Calculated properties

compound	system	functional	remark	avg. effective CN of La	mean La–ligand bond length [Å]	average Bader effective charge of La [e]	⟨N_cat⟩ of F	mean F–ligand bond length [Å]	average Bader effective charge of F [e]
free-standing (-111) slab of monoclinic (P21/c) Hf0.5Zr0.5O2 with 6 cation layers	Hf and Zr in alternate planes, bare, doped with 1 La for Hf and 1 F for O per 44 Å² cell, dopants in the middle layers	r2SCAN+rVV10	not checked against measurements	6.8	2.352	2.16	3	2.240	-0.79